Computed values

According to PBEsol, Si substituting for Al at the coincidence interface of Al-terminated θ-CuAl2(001) with TiN(001) (Γ = 1/0.72 atoms/nm², 1:4 interface supercell, twisted by 0°, TiN lattice strained 0.3% and 0.3%) (remark: not checked against measurements; an idealized interface, with no sites tried inside the TiN; the solute relaxes over 1 Å off that site) has a min E_seg vs. substitutional solute in bulk CuAl2 (E_seg < 0: segregation favored) of 0.21 eV.
According to scalar-relativistic MP2, a single gas-phase pair of neutral Co and Ir atoms (pair energy minus the sum of the isolated-atom energies, lowest state found) (remark: not checked against measurements; lacks spin-orbit coupling, which matters here) has an interaction potential at an internuclear distance of 1 Å of 139.6 eV, an interaction potential at an internuclear distance of 1.1 Å of 82.02 eV, an interaction potential at an internuclear distance of 1.2 Å of 47.28 eV and an interaction potential at an internuclear distance of 2 Å of -1.335 eV.
According to HSE06, Ag on Sn's site in Zn2SnO4 (P4122) has a dNN(Ag–O) at q = -2 of 2.13 Å and an Ag dopant offset from the lattice site at q = -2 of 0.04 Å.
At the rev-vdW-DF2 level, cyclo[C(CCH2)CHCHCHCH]* + * → cyclo[C(CCH)CHCHCHCH]* + H* on IrAl(110) (Al/Ir-terminated) shows a C-H separation at the saddle point for the dissociating bond of 1.54 Å, an imaginary frequency of the transition state (magnitude, rigid slab) of 892 cm^-1, a q_ads(TS), net Bader charge of -1.16 e and a ZPE difference between transition state and initial state of -0.14 eV.
According to r2SCAN+rVV10, P42/nmc Hf0.5Zr0.5O2 containing 12.5 cation% Y, 6.25 cation% Ce and compensating vacancies on 3.12% of O sites (zero external stress, random alloy modelled by one Hf13Zr13Y4Ce2O62 SQS) (remark: the tetragonal cell is distorted, and is tetragonal only on average; nearer to cubic than to tetragonal) has a density of 7.829 g/cm³ and an effective polar phonon wavenumber of 270 cm^-1.
At the HSE06 on r2SCAN+rVV10 geometries level, H⁺ bound to O at the 180° (010) domain wall in orthorhombic Pca2_1 ZrO2 (tetragonal order retained and polar layers in registry across the DW, defect charge +1, site (0.25, 0.75, 0.25) of the nonpolar reference cell, O site coordination 3, 1 defect/54 Å² of DW, DW propagation by intra-tetrahedral O displacement) (remark: not checked against measurements) shows a barrier to domain-wall motion in the defect-free reference, same wall area of 0.041 eV.
At the harmonic transition-state theory on r2SCAN+rVV10//rev-vdW-DF2 level, the reaction SiHF* → SiH* + F* on Si-terminated IrSi(011) (axes b < a < c) (remark: the same calculation in rev-vdW-DF2 missed its lab check on barriers) shows a log10 k_fwd (s⁻¹) at 200 °C of 7.8, a log10 k_fwd (s⁻¹) at 300 °C of 8.6, a log10 k_fwd (s⁻¹) at 400 °C of 9.2 and a log10 of the backward rate constant in site⁻¹ s⁻¹ at 300 °C and unit coverages of 8.7.
At the r2SCAN level, monoclinic HfO2 (P21/c) alloyed with Ba and Nb at 3.12% and 6.25% of the metal sites, respectively (zero external stress, random alloy modelled by one Hf29Nb2BaO64 SQS) shows a tr(ε^S)/3 (static, relative) of 19.7, a lowest eigenvalue of the clamped static dielectric tensor of 15.7, a middle principal static relative permittivity at fixed strain of 20.9 and a highest principal component of the static clamped-strain permittivity of 22.5.
According to r2SCAN ΔSCF on r2SCAN+rVV10 geometries, a Cl atom (bonded to Zr) of intact adsorbed ZrCl4 on NH2- and NH-covered beta-phase Si3N4(0001) (6.0 and 6.0 per nm², respectively) (0.67 nm⁻² coverage) (remark: not checked against measurements; less sure, as electrons probably drifted into a level that the hole pulls down) has a Cl 2p3/2 binding energy shift relative to Cl bonded to Zr in gas-phase ZrCl4 of -3.11 eV and an electronic relaxation part of the chlorine 2p3/2 XPS shift, referenced to Cl attached to Zr in ZrCl4 vapour of -0.97 eV.
At the HSE06 level, an In dangling bond (backed by two As and one O) with added H near the interface of HfO2 on In-terminated InAs(001) (0.2 Å into the InAs from interface 1, the upper cation-terminated (001) face of InAs against HfO2) (remark: one site in one model; a lower structure may be missing; not checked against measurements) shows an energy change upon passivation, with atoms supplied by or released as H2 molecules and the Fermi energy at the center of the InAs bandgap (negative when exothermic) of 0.57 eV.
At the optB88-vdW//rev-vdW-DF2 level, *CH2N → *HCN + *H on t-WSi2(112) (tetragonal phase, Si-terminated) (remark: not checked against measurements; the surface itself rearranges) shows a reaction energy E_rxn, non-interacting separate adsorbates of 0.23 eV.
According to HSE06 (partly with r2SCAN force constants) + T-matrix and Boltzmann transport, a Hf_Al center in aluminum arsenide AlAs (charge state +1, free-carrier scattering neglected, defect concentration 1 × 10²⁰ cm⁻³) (remark: the same calculation in r2SCAN missed its lab check on dopants that give free carriers; the defect's scattering is probably a little low) has an average phonon-defect scattering rate at 0.5 THz due to force-constant changes only of 0.032 ns⁻¹, an average phonon-defect scattering rate at 1 THz due to force-constant changes only of 0.58 ns⁻¹, an average phonon-defect scattering rate at 1.5 THz due to force-constant changes only of 3.8 ns⁻¹, an average phonon-defect scattering rate at 2 THz due to force-constant changes only of 18 ns⁻¹, an average phonon-defect scattering rate at 3 THz due to force-constant changes only of 59 ns⁻¹ and an average phonon-defect scattering rate at 4 THz due to force-constant changes only of 38 ns⁻¹.